Within rev-vdW-DF2, HCHO adsorbed on the Rh(111) surface precovered with 3.0 × 10^14 CH$_2$CHCH$_2$/cm² (1.01 nm² cell) is found to have a Bader charge on the adsorbate (net) of -0.51 e, an adsorption-induced work function change of 0.06 eV and a highest harmonic wavenumber of the adsorbate of 2934 1/cm.

AlH3(N(CH3)3) adsorbed on Ir(111) precovered with 2.5 Me-amd per nm² (1.61 nm² cell, Me-amd: N,N'-dimethylacetamidinate) was studied in rev-vdW-DF2 (remark: it may split as it lands), where its Bader charge on the adsorbate (net) equals 1.26 e, its adsorption-induced work function change equals -0.74 eV and its highest harmonic wavenumber of the adsorbate equals 3050 1/cm.

SiH$_3$SiH$_2$ adsorbed on silicon-terminated NiSi$_2$(111) after deposition of 15.6 at./nm² of silicon (1.15 nm² cell) was studied in rev-vdW-DF2 (remark: the surface itself rearranges; the layer rearranges into a lower form than its reference), where its Bader charge on the adsorbate (net) equals 0.11 e, its adsorption-induced work function change equals -0.40 eV and its highest harmonic wavenumber of the adsorbate equals 2156 1/cm.

MeOH adsorbed on bare Ge(111), with adatoms and rest atoms (2×2) (coverage 0.60 per nm², intact) was studied in r²SCAN+rVV10, where its Bader charge on the adsorbate (net, positive for electron loss) equals -0.01 e and its E$_{vac}$(after adsorption) − E$_{vac}$(before adsorption) equals -0.14 eV.

Within rev-vdW-DF2, N$_2$O adsorbed on the Ru(0001) surface precovered with 2.9 × 10^14 CH$_2$CHCH$_2$/cm² (1.02 nm² cell) is found to have a Bader charge on the adsorbate (net) of -1.27 e, an adsorption-induced work function change of 0.39 eV and a highest harmonic wavenumber of the adsorbate of 876 1/cm.

clean monoclinic HfO2(-111) substrate after TiI4 adsorption (molecularly adsorbed at 0.76 per nm²) was studied in r²SCAN+rVV10 (remark: at best metastable, as a reacted form is lower in r2SCAN+rVV10), where its Bader charge on the adsorbate (net, positive for electron loss) equals -0.16 e and its E$_{vac}$(after adsorption) − E$_{vac}$(before adsorption) equals 0.34 eV.

(CH3)3CNH2 adsorbed on Mo(110) precovered with 5.3 Br per nm² (1.12 nm² cell) was studied in rev-vdW-DF2 (remark: the layer rearranges into a higher form than its reference, and a lower one may exist), where its Bader charge on the adsorbate (net) equals 0.04 e, its adsorption-induced work function change equals -0.55 eV and its highest harmonic wavenumber of the adsorbate equals 3324 1/cm.

Ru(chd)(CO)3 adsorbed on Al-terminated RuAl(100) precovered with 16.1 H per nm² (1.61 nm² cell, chd: 1,3-cyclohexadiene) was studied in rev-vdW-DF2, where its Bader charge on the adsorbate (net) equals -1.67 e, its adsorption-induced work function change equals -0.70 eV and its highest harmonic wavenumber of the adsorbate equals 3104 1/cm.

Within r²SCAN+rVV10, Si(OEt)4 adsorbed on bare Cu(100) (coverage 0.99 per nm², intact) is found to have a Bader charge on the adsorbate (net, positive for electron loss) of -0.12 e and a work function change upon adsorption of -1.04 eV.

Within r²SCAN+rVV10, CO on GaN(0001) whose topmost Ga atoms carry H at 75% occupancy (coverage 0.95 per nm², intact) (remark: the slab has an unscreened polarization field) is found to have a Bader charge on the adsorbate (net, positive for electron loss) of 0.05 e and an E$_{vac}$(after adsorption) − E$_{vac}$(before adsorption) of -0.40 eV.

SiH3(NEt2) adsorbed on Si(111), with one H on each top Si atom (coverage 0.87 per nm², intact) was studied in r²SCAN+rVV10, where its Bader charge on the adsorbate (net, positive for electron loss) equals 0.00 e and its E$_{vac}$(after adsorption) − E$_{vac}$(before adsorption) equals -0.09 eV.

Within r²SCAN+rVV10, ruthenocene adsorbed on bare ZrN (100) (coverage 0.73 per nm², intact) (remark: partly dissociated, with a bond stretched by over 18%) is found to have a Bader charge on the adsorbate (net, positive for electron loss) of -1.65 e and a work function change upon adsorption of 0.72 eV.

Within rev-vdW-DF2, W(CH$_3$)$_6$ on the Si-terminated (112) surface of tetragonal WSi$_2$ bearing 3.2 N(CH$_3$)$_2$ species per nm² (1.24 nm² cell) is found to have a Bader charge on the adsorbate (net) of -0.03 e, an adsorption-induced work function change of -0.04 eV and a highest harmonic wavenumber of the adsorbate of 3039 1/cm.

CC(O)CHC(O)O on the (111) surface of platinum was studied in rev-vdW-DF2, where its Bader charge on the adsorbate (net) equals -0.79 e, its work function change upon adsorption at one adsorbate per 1.29 nm² equals 0.31 eV and its highest harmonic wavenumber of the adsorbate equals 3041 1/cm.

Within rev-vdW-DF2, SiH$_2$Cl on the Si-terminated (112) surface of tetragonal MoSi$_2$ bearing 4.0 PF$_3$ species per nm² (1.24 nm² cell) (remark: the surface itself rearranges; the layer rearranges into a lower form than its reference; an adsorbed state may be short-lived; the layer has a lower arrangement that the search missed; the search may have missed a lower arrangement of the layer) is found to have a Bader charge on the adsorbate (net) of 0.02 e, an adsorption-induced work function change of -0.04 eV and a highest harmonic wavenumber of the adsorbate of 2185 1/cm.

Within rev-vdW-DF2, SiH3CH3 adsorbed on Ni-terminated δ-Ni2Si(100) (axes b < a < c) precovered with 7.6 CH3 per nm² (1.05 nm² cell) is found to have a Bader charge on the adsorbate (net) of 0.00 e, an adsorption-induced work function change of -0.01 eV and a highest harmonic wavenumber of the adsorbate of 3026 1/cm.